Crystal  Space group  Theory  Result
Ta2Cs2Te3S3  No. 17  r²SCAN+rVV10  volume per atom 31.6 Å^3/atom
AlYC  No. 63  DFT-r2SCAN  total magnetic moment per atom 0.00 μ_B/atom
AlGa3Ba12Te2O24  No. 38  r²SCAN+rVV10  modulus of rigidity 40 GPa; Young modulus 105 GPa
NiCaSi2  No. 63  r²SCAN+rVV10  average energy of a set of vacancies 1.70 eV
SnHg3Mg8Te12  No. 8  HSEsol  computed electronic band gap 0.84 eV
LiFeVO4  P4322  r²SCAN+U  total magnetic moment per atom 0.57 μ_B/atom
SnPbZr2Hf4B10  No. 156  DFT-r2SCAN  total magnetic moment per atom 0.00 μ_B/atom
ScBe2CuO4  No. 164  DFT-r2SCAN  volume per atom 9.6 Å^3/atom